DFT results

When InZrS2 (R-3m) is calculated with r2SCAN+rVV10, the width of hyperbolic range is 0.81 eV and the mean interband ε2 from 800 to 2500 nm is 14.
When CuC₂O₄·3H₂O (Pcca) is calculated with r2SCAN+U+rVV10, the electrons per atom (filled shells, O 2p) is 4.9 and the band centre from the valence band top (filled shells, O 2p) is -4.32 eV.
When Y4Sb2PTe (P2/m) is calculated with r2SCAN+rVV10, the band centre from the Fermi level (filled shells, P 3p) is -3.11 eV, the electrons per atom (filled shells, Te 5s) is 1.6, the band centre from the Fermi level (filled shells, Te 5s) is -12.72 eV, the electrons per atom (filled shells, Te 5p) is 4.5 and the band centre from the Fermi level (filled shells, Te 5p) is -4.38 eV.
When Sc₂Pt₅Zn (Pbam) is calculated with DFT (r2SCAN), the mean Bader basin volume (Sc) is 9.2 Å³, the mean Bader basin volume (Pt) is 19.1 Å³ and the mean Bader basin volume (Zn) is 11.4 Å³.
We ran DFT (r2SCAN) on Ni₄SbAs (Imma) and found that its electrons per atom (filled shells, As 4s) is 1.7, its band centre from the Fermi level (filled shells, As 4s) is -12.38 eV, its electrons per atom (filled shells, As 4p) is 3.8 and its band centre from the Fermi level (filled shells, As 4p) is -4.94 eV.
We ran DFT (r2SCAN) on Fe₃CoRh₂ (Cmmm) and found that its net moment is 2.26 μB per atom.
We ran DFT (r2SCAN) on Fe₂RhAu (I4/mmm) and found that its interband ε2 (0.5 eV) is 41, its interband ε2 (0.75 eV) is 21, its interband ε2 (1 eV) is 14, its interband ε2 (1.25 eV) is 18, its interband ε2 (1.5 eV) is 30 and its interband ε2 (2 eV) is 27.
We ran DFT (r2SCAN) on HfZr₂IrCu₂Al₃ (Amm2) and found that its states at Fermi level with spin-orbit coupling is 0.71 per eV per atom and its cohesive energy with spin-orbit coupling is 5.34 eV/atom.